crystal	symmetry	method	E_form [eV per atom]	measured
RbY3S4	R-3m	r²SCAN	-2.20	-
ordered Ba0.5Sr0.5Bi	Pmma	r²SCAN	-1.03	-
Rb2NaScCl6	Fm-3m	r²SCAN+rVV10	-2.42	-
rubidium chloride	Pm-3m	r²SCAN	-2.20	RbCl (B1, Fm-3m): formation enthalpy -435.4 kJ/mol (298.15 K)
gallium(I) chloride	Fm-3m	r²SCAN+D3	-0.72	-
GeSbAs	Pnma	r²SCAN	0.00	-
La3Sb	Pm-3n	r²SCAN	-0.59	-
MgAl2F8	C222	r²SCAN+rVV10	-3.81	-
rock-salt SnSe	Fm-3m	vdW-DF-cx	-0.45	SnSe (Pnma): formation enthalpy -21.7 kcal/mol, or -0.471 eV/atom (298 K, hot-zone calorimetry)
Na6LiP5O16	Cc	r²SCAN+rVV10	-2.42	-
Li2Cd3SiAs4	C2	r²SCAN	-0.39	-
Be(BF4)F	Cc	r²SCAN+rVV10	-3.23	-
Th2PoTe	Fm-3m	r²SCAN	-1.07	-
cubic Laves phase LaRh2	-	r²SCAN	-0.73	-
LuHg8Ga	R-3m	r²SCAN	-0.04	-
Tc2H	P-31m	LDA	-0.17	-
KC8	R3m	r²SCAN+rVV10	-0.04	KC8 (Fddd): formation enthalpy -7.8 kcal/mol (298 K)
CuRhTe2	P-3m1	r²SCAN+rVV10	-0.25	-
LiCuSn	F-43m	GGA-PBEsol	-0.13	-
Sc2NCl	R-3m	r²SCAN	-1.84	-
barium disulfate	C2	r²SCAN	-1.92	-
BaAl2	Fd-3m	BEEF-vdW	-0.22	-
Li2SrGeS4	I-42m	r²SCAN+rVV10	-1.45	-
ScRu2Si2	I4/mmm	r²SCAN+rVV10	-0.84	-
Sr2Pd2Cd	Immm	r²SCAN	-0.61	-
GST-225	R-3m	r²SCAN+D4	-0.08	Ge2Sb2Te5 (layered tetradymite-like, P-3m1): formation enthalpy -96.16 kJ/mol (298 K, silver-saturated, extrapolated from 455-505 K, EMF of galvanic cells)
Zr3B2N2	R-3m	r²SCAN	-1.55	-
SnI2Cl4	Pca2_1	r²SCAN+rVV10	-0.82	-
InGa3Se4	Pm	r²SCAN+rVV10	-0.66	-
K2Hf2P3F	R-3m	r²SCAN	-1.57	-
Y3Ru2Te2	R-3m	r²SCAN	-1.01	-
Cu2Al2Se3S	C2	HSE	-0.85	-